According to r2SCAN+rVV10, a (201̄)-oriented surface of K₂BaTe₂ (C2/m) has a valence band maximum below the vacuum level of 3.21 eV.
According to r²SCAN, the (001) surface of Ag11Sb (C2/m) has a vacuum work function of 4.37 eV.